DFT (r2SCAN) predicts that Ni₂La₂O₃N [#69] has a lowest optical phonon at the zone centre (negative if imaginary) of -102.9 cm⁻¹. DD-RSH-CAM predicts that RbLi2F3 [Immm] (on the lattice of KLi2F3) has a computed band gap of 13.90 eV. TASK gives MgTiN2 [Pmmn] a hole mass (harmonic mean over directions) of 0.609 m_e. DFT (LDA) predicts that NaSe₂F₂ [#12] has a bulk modulus of 36 GPa. DFT-PBEsol gives HP-bismuth(III) oxide ((0001)-plane biaxial strain: +1.6%) a computed smallest direct gap of 1.546 eV. When unstrained Bi2O3 (β, tetragonal, P-421c) is measured, the band gap is 2.58 eV. PET-OMat-S (machine-learned potential) predicts that Y2Au3Si [R-3m] has a lowest optical phonon at the zone centre (negative if imaginary) of -30.33 cm⁻¹. DFT (LDA) gives IrTa₂Ti [#131] an energy of formation of -0.54 eV per atom. DFT-PBEsol gives CoRu₂W [#123] an energy of formation of -0.04 eV per atom. hybrid DFT (HSE06) gives InSrBa [#216] (remark: without LO-TO splitting) a top optical phonon of 91 cm⁻¹. DFT (r2SCAN) predicts that IrSiGe [#31] has a lowest optical phonon at the zone centre (negative if imaginary) of 69.53 cm⁻¹. SOGGA predicts that ZrPtIn [P-62m] has a density of states within about 0.2 eV of the Fermi level of 0.310 states/eV per atom, a shear modulus (Hill average) of 69.28 GPa, a Young's modulus (Hill average) of 181.8 GPa, an elastic constant C11 of 262.9 GPa, an elastic constant C12 of 117.3 GPa and an elastic constant C13 of 129.2 GPa. DFT-PBEsol gives Zn₂La₃Si [#65] (keeping the La₃Zn₂Ga lattice) a mean distance to the nearest neighbour of 3.138 Å and a mean distance from the Si site to its 8 nearest neighbours of 3.153 Å. optB88-vdW predicts that CdSnSeTe [#6] (keeping the SnZnSeTe lattice) has a density of states within about 0.2 eV of the Fermi level of 0.156 states/eV per atom and a mean Fermi velocity of 4.441 10⁵ m/s. BLYP gives Ta₆BSi₂ [#189] a density of states within about 0.2 eV of the Fermi level of 1.004 states/eV per atom. DFT-PBEsol predicts that CdZn3W4O16 [P2] (-1% biaxial strain in the (100) plane) has a volume of 11.2 Å³ per atom. DFT-PBEsol gives AgRbBr₂ [#166] a static permittivity of 8.5.